Task: estimate the r²SCAN ΔSCF on HSE06 geometries result for an O atom (bonded to 2 Si at 1.62 to 1.64 Å with an angle of 133°; 3.4 Å from the defect's centre; 3.0 Å into the amorphous SiO2 from the interface) at an O vacancy (charge 0; 0.7 Å into the amorphous SiO2 from the interface) in a stack of SiO2 on Si0.75Ge0.25(001) strained to Si (remark: atoms' shifts narrowly missed their lab check; one small model of the interface; the alloy is an ordered stand-in).
Answer: core-level O 1s binding-energy shift (relative to the mean line inside the amorphous SiO2 without the defect) -0.19 eV

Task: estimate the PBEsol ΔSCF on r²SCAN geometries result for an O atom (bonded to 2 Hf at 2.03 to 2.08 Å and 1 W at 2.04 Å; 2.1 Å into the orthorhombic Hf0.5Zr0.5O2 from the electrode's outer plane that the polarization points towards) in a stack of metal–insulator–metal stack of o-Hf0.5Zr0.5O2 with W(001) as both electrodes (remark: atoms' shifts narrowly missed their lab check; one small model of the interface; the shift's zero is unsure by a few tenths of an eV).
Answer: core-level O 1s binding-energy shift (relative to the mean line 3 to 5.5 Å from the metal in the orthorhombic Hf0.5Zr0.5O2) -0.11 eV, initial-state part of the O 1s shift (relative to the mean line 3 to 5.5 Å from the metal in the orthorhombic Hf0.5Zr0.5O2) 0.27 eV and final-state (screening) part of the O 1s shift (relative to the mean line 3 to 5.5 Å from the metal in the orthorhombic Hf0.5Zr0.5O2) -0.38 eV

Q: What does LAK ΔSCF on r²SCAN geometries give for an O atom (neighbours Ga at 1.85 Å (which has 4 O), Ga at 2.04 Å (5 O), Ga at 2.19 Å (5 O), In at 2.19 Å (7 O)) in amorphous InGaZnO4 generated with a cooling rate of 3 K/ps (defect-free, quenched sample 7) (remark: not checked against measurements; a learned potential made the glass)?
A: The core-level O 1s binding-energy shift (relative to its element's mean in the defect-free film) is -0.22 eV.

Task: estimate the r²SCAN ΔSCF on r²SCAN+rVV10 geometries result for an O atom (bonded to C; O-C 1.14 Å; one of 3 alike) of intact adsorbed Mo(CO)6 on Mo(110), with half a layer of O in threefold hollows (2×1) (coverage 0.89 per nm²) (remark: not checked against measurements; at best metastable, as a reacted form is lower).
Answer: core-level O 1s binding-energy shift (relative to O bonded to C in gaseous hexacarbonylmolybdenum, after adding the adsorbate-free surface's work function) -1.92 eV, initial-state part of the O 1s shift (relative to O bonded to C in gaseous hexacarbonylmolybdenum, after adding the adsorbate-free surface's work function) -0.16 eV and final-state (screening) part of the O 1s shift (relative to O bonded to C in gaseous hexacarbonylmolybdenum, after adding the adsorbate-free surface's work function) -1.76 eV

Task: estimate the PBEsol ΔSCF on HSE06 geometries result for an O atom (bonded to 3 Al at 1.72 to 2.00 Å; 1.9 Å from the defect's centre; 2.9 Å into the amorphous Al2O3 from the interface at the N face (000-1) of GaN) at interstitial H (charge +1; 3.5 Å into the amorphous Al2O3 from the interface at the N face (000-1) of GaN) in a stack of Al2O3 on GaN(0001) (remark: atoms' shifts narrowly missed their lab check; one small model of the interface; the glass has partly ordered; includes a wider rearrangement of the stack).
Answer: core-level O 1s binding-energy shift (relative to the mean line inside the amorphous Al2O3 without the defect) 0.64 eV, initial-state part of the O 1s shift (relative to the mean line inside the amorphous Al2O3 without the defect) 0.69 eV and final-state (screening) part of the O 1s shift (relative to the mean line inside the amorphous Al2O3 without the defect) -0.05 eV

Q: What does HSE06 ΔSCF on r²SCAN geometries give for an O atom (neighbours Zn at 2.04 Å (which has 4 O), Zn at 2.08 Å (4 O), In at 2.19 Å (4 O), In at 2.20 Å (6 O); 2.49 Å from the defect) at an O vacancy (charge +2; the missing O was bonded to 4 In; nearest metals In at 2.4 Å, In at 2.4 Å, In at 2.5 Å, In at 2.7 Å and Zn at 3.0 Å) in amorphous indium zinc oxide with an atomic In:Zn ratio of 1:2 (remark: not checked against measurements; a learned potential made the glass; the structure isn't a minimum in HSE06; without the cell's charged background, about 0.2 eV higher per unit of positive charge)?
A: The core-level O 1s binding-energy shift (relative to its element's mean in the defect-free film) is 0.26 eV.

Task: estimate the HSE06 ΔSCF on r²SCAN geometries result for an O atom (neighbours Ga at 1.86 Å (which has 5 O), Ga at 1.90 Å (5 O), Zn at 2.00 Å (5 O)) in amorphous gallium zinc oxide with an atomic Ga:Zn ratio of 2:1 (defect-free, quenched sample 1) (remark: not checked against measurements; a learned potential made the glass).
Answer: core-level O 1s binding-energy shift (relative to its element's mean in the defect-free film) -0.79 eV

Task: estimate the r²SCAN ΔSCF result for a C–O defect pair (C_{Si}–O_{C}) in 4H-CSi (4H polytype, charge 0, on the Si site with 4 C at 1.88 to 1.89 Å and the C site with 4 Si at 1.88 to 1.90 Å, atom: O with 3 Si at 1.83 to 1.84 Å, part of the defect) (remark: such values missed their lab check).
Answer: core-level O 1s binding-energy shift (relative to O on C's site at charge +2) -1.17 eV, initial-state part of the O 1s shift (relative to O on C's site at charge +2) -1.70 eV and final-state (screening) part of the O 1s shift (relative to O on C's site at charge +2) 0.53 eV

Task: estimate the r²SCAN ΔSCF result for an O atom (of a hydroxyl; neighbours Ga at 1.97 Å (which has 4 O), Zn at 2.09 Å (4 O), In at 2.52 Å (4 O); H at 0.999 Å; 1.0 Å from the defect) at interstitial H (charge -1; as a hydroxyl; nearest metals Ga at 2.4 Å, Zn at 2.6 Å, In at 2.7 Å, In at 2.7 Å and Zn at 3.0 Å) in amorphous In-Ga-Zn oxide (In:Ga:Zn = 1:3:6) (remark: a learned potential made the glass; metals trap two of the electrons, and in HSE06 such forms are almost never as stable as charge +1; without the cell's charged background, about 0.2 eV higher per unit of positive charge).
Answer: core-level O 1s binding-energy shift (relative to its element's mean in the defect-free film) 1.34 eV

Task: estimate the PBEsol ΔSCF on r²SCAN geometries result for an O atom (bonded to 2 Ta at 1.92 to 2.08 Å and 1 Ti at 2.59 Å; 2.4 Å into the amorphous Ta2O5 from the electrode's outer plane) in a stack of TiN(001)/a-Ta2O5/TiN(001) (+5.2 O/nm²) (remark: atoms' shifts narrowly missed their lab check; one small model of the interface; the shift's zero is unsure by a few tenths of an eV).
Answer: core-level O 1s binding-energy shift (relative to the mean line 3 to 5.5 Å from the metal in the amorphous Ta2O5) 0.11 eV, initial-state part of the O 1s shift (relative to the mean line 3 to 5.5 Å from the metal in the amorphous Ta2O5) 0.31 eV and final-state (screening) part of the O 1s shift (relative to the mean line 3 to 5.5 Å from the metal in the amorphous Ta2O5) -0.20 eV

Task: estimate the LAK ΔSCF on r²SCAN geometries result for an O atom (of a hydroxyl; neighbours Zn at 2.06 Å (which has 4 O), In at 2.23 Å (5 O), In at 2.42 Å (6 O); H at 0.978 Å; 0.98 Å from the defect) at interstitial H (charge +1; as a hydroxyl; nearest metals Zn at 2.5 Å, In at 2.7 Å, In at 2.8 Å, In at 3.2 Å and In at 3.2 Å) in a-InGaZnO (In:Ga:Zn = 2:1:1) (remark: a learned potential made the glass; without the cell's charged background, about 0.2 eV higher per unit of positive charge).
Answer: core-level O 1s binding-energy shift (relative to its element's mean in the defect-free film) 1.71 eV

Q: What does r²SCAN ΔSCF give for a Br-for-O substitution in OZn (charge +1, atom: O with 4 Zn at 1.93 to 1.98 Å, 3.3 Å from the defect) (remark: such values missed their lab check)?
A: The core-level O 1s binding-energy shift (relative to the perfect crystal) is 0.48 eV, the initial-state part of the O 1s shift (relative to the perfect crystal) is 0.49 eV and the final-state (screening) part of the O 1s shift (relative to the perfect crystal) is -0.01 eV.

Task: estimate the r²SCAN ΔSCF on r²SCAN+rVV10 geometries result for an O atom (in C5H7CuO2; bonded to C and Cu) of the adsorbed product of the step Cu(acac)2 → Cu(acac)* + acac* on adsorbate-free Ru(0001) (coverage 0.99 per nm²) (remark: not checked against measurements; the product may have lower forms).
Answer: core-level O 1s binding-energy shift (relative to O bonded to 2 H in gaseous H2O, after adding the adsorbate-free surface's work function) -3.66 eV, initial-state part of the O 1s shift (relative to O bonded to 2 H in gaseous H2O, after adding the adsorbate-free surface's work function) 1.22 eV and final-state (screening) part of the O 1s shift (relative to O bonded to 2 H in gaseous H2O, after adding the adsorbate-free surface's work function) -4.88 eV

Task: estimate the LAK ΔSCF on r²SCAN geometries result for an O atom (neighbours Ga at 1.87 Å (which has 4 O), Ga at 2.07 Å (5 O), Zn at 2.20 Å (5 O), In at 2.21 Å (5 O); 3.01 Å from the defect) at interstitial H (charge -1; as H on metal; nearest metals Zn at 1.6 Å, In at 2.2 Å, Ga at 2.2 Å, Ga at 3.3 Å and Zn at 3.6 Å) in amorphous In-Ga-Zn oxide (In:Ga:Zn = 1:2:1) (remark: not checked against measurements; a learned potential made the glass; usually not the lowest form at this charge; includes a lasting rearrangement of the glass; without the cell's charged background, about 0.2 eV higher per unit of positive charge).
Answer: core-level O 1s binding-energy shift (relative to its element's mean in the defect-free film) 0.02 eV

Q: What does r²SCAN ΔSCF on HSE06 geometries give for an O atom (bonded to 2 Si at 1.63 to 1.64 Å with an angle of 133°; 5.0 Å into the amorphous SiO2 from the interface at the Si face (0001) of 4H-SiC) in a stack of SiO2 on the {0001} faces of 4H-SiC (structural model 4) (remark: atoms' shifts narrowly missed their lab check; one small model of the interface)?
A: The core-level O 1s binding-energy shift (relative to the mean line inside the amorphous SiO2) is -0.10 eV.

Task: estimate the r²SCAN ΔSCF on HSE06 geometries result for an O atom (bonded to 4 La at 2.23 to 2.73 Å; 1.6 Å into the amorphous La2O3 from the interface) in a stack of a-La2O3/a-SiO2 stack (remark: atoms' shifts narrowly missed their lab check; one small model of the interface).
Answer: core-level O 1s binding-energy shift (relative to the mean line inside the amorphous La2O3) 0.46 eV